Calculated properties

## Ti$_2$Ag$_2$Al [I4/mmm], wavelength: 300, thickness: 10
DFT (PBEsol) results
b*: 4
CIE 1976 a,b chroma: 5
solar absorptance of a flat surface: 40 %
light transmittance τ$_v$ of a layer of thickness 10 nm under daylight illumination: 21 %
energy width of the hyperbolic regime: 0.00 eV
variation of reflectance R with polarisation at 300 nm: 3 points

## anatase-type SnO2 [I41/amd]
r2SCAN meta-GGA results
hole effective mass in the heaviest direction: 9.82 m_e
vertical energy spacing from the valence band edge to the next band below: 0.00 eV
closest approach in energy of the next band to the lowest conduction band in the vicinity of the CBM: 3.93 eV
minimum splitting between the top two valence bands near the VBM: 0.00 eV

## Ba6SnN2Te [P-6m2]
r²SCAN+rVV10 results
net spin moment: 0.00 μ_B/atom

## Sc$_2$PtGa$_3$ [P3m1]
r2SCAN meta-GGA results
formation energy: -0.88 eV per atom